Calculated properties

delta3-MoN, uniaxial [0001] strain of +2.25% by GGA-PBE → mean lateral strain ε_lat -0.639 %
SnMgAs₂ (R3m), uniaxial [112̄0] strain of +1.5% by GGA-PBEsol → mean lateral strain ε_lat -0.521 %
Mn₃CdTe₄ (P3̄m1), uniaxial [112̄0] strain of +2% by GGA-PBE (remark: not the ground state) → mean lateral strain ε_lat -0.729 %
In₃Ag₇ (P3m1), uniaxial [0001] strain of -0.8% by GGA-PBE (remark: doubtful: the k-mesh, or the interpolation on it, may be too coarse) → mean lateral strain ε_lat 0.244 %
alpha-MoSi2 (I4/mmm), -2.4% uniaxial strain along [001] by GGA-PBE → mean lateral strain ε_lat 0.437 %
Bi₂MnSr (I4̄m2), uniaxial [110] strain of +1.5% by GGA-PBEsol → mean lateral strain ε_lat -0.424 %
Ti₂SnBa₃O₉ (P4/mmm), uniaxial [001] strain of +0.8% by GGA-PBE → mean lateral strain ε_lat -0.207 %
TiZn2 (P63/mmc), -1.5% uniaxial strain along [11-20] by GGA-PBE → mean lateral strain ε_lat 0.352 %
α-MnTe, uniaxial [11̄00] strain of +1% by GGA-PBE → mean lateral strain ε_lat -0.294 %
6H-ZnS (P63mc), -1.5% uniaxial strain along [0001] by GGA-PBE → mean lateral strain ε_lat 0.354 %
GaIn₃Se₄ (P3m1), uniaxial [11̄00] strain of -1% by PBE+D3(BJ) → mean lateral strain ε_lat 0.246 %
Nb₂Zr₂HfN₅ (R3m), uniaxial [0001] strain of -0.5% by r²SCAN → mean lateral strain ε_lat 0.176 %
NiAgCo (P3m1), uniaxial [0001] strain of -2.25% by GGA-PBEsol (remark: doubtful) → mean lateral strain ε_lat 0.563 %
Hg₂ClI (I4mm), uniaxial [110] strain of +3% by r2SCAN+D3(BJ) → mean lateral strain ε_lat -0.159 %
NbTiN₂ (P4/mmm), uniaxial [001] strain of +1.6% by GGA-PBEsol → mean lateral strain ε_lat -0.268 %
ZnFe₂LiAs₂ (P4mm), uniaxial [001] strain of -1% by GGA-PBE → mean lateral strain ε_lat 0.248 %
Sn₄As₃ (R3̄m), uniaxial [11̄00] strain of +3.6% by GGA-PBEsol → mean lateral strain ε_lat -1.152 %
anatase TiO₂ (I4₁/amd), uniaxial [110] strain of +1% by GGA-PBE → mean lateral strain ε_lat -0.415 %
CSi5N8 (I-4), -0.5% uniaxial strain along [001] by GGA-PBEsol → mean lateral strain ε_lat 0.157 %
SnCdSe2 (P4/mmm), -1.2% uniaxial strain along [001] by r²SCAN → mean lateral strain ε_lat 0.215 %
NbTaLi₂O₆ (R3), uniaxial [11̄00] strain of +1.5% by GGA-PBEsol → mean lateral strain ε_lat -0.310 %
AlScO₃ (R3c), uniaxial [0001] strain of -1.2% by GGA-PBEsol → mean lateral strain ε_lat 0.215 %
GaIn₃As₄ (R3m), uniaxial [0001] strain of +2.4% by GGA-PBE → mean lateral strain ε_lat -0.497 %
CuScTe₂ (P3m1), uniaxial [112̄0] strain of -1% by GGA-PBE → mean lateral strain ε_lat 0.323 %
Al₂Ga (P3̄m1), uniaxial [0001] strain of +1.5% by GGA-PBE → mean lateral strain ε_lat -0.170 %
VAsBr (P3m1), uniaxial [11̄00] strain of +2% by PBE+D3(BJ) → mean lateral strain ε_lat -0.364 %
Ga₄TeSe₃ (P3m1), uniaxial [11̄00] strain of -0.75% by PBE+D3(BJ) → mean lateral strain ε_lat 0.186 %
rhombohedral CrLaO₃, uniaxial [0001] strain of +0.75% by GGA-PBEsol → mean lateral strain ε_lat -0.217 %
ZnMgO₂ (P3m1), uniaxial [0001] strain of +0.8% by GGA-PBE → mean lateral strain ε_lat -0.240 %
K2GeF6 (P-3m1), +0.5% uniaxial strain along [0001] by GGA-PBEsol → mean lateral strain ε_lat -0.082 %
ReSr₃H₇ (P6₃/mmc), uniaxial [0001] strain of -3% by GGA-PBEsol → mean lateral strain ε_lat 0.866 %
VCaSrO₄ (I4mm), uniaxial [001] strain of -1.6% by GGA-PBEsol → mean lateral strain ε_lat 0.452 %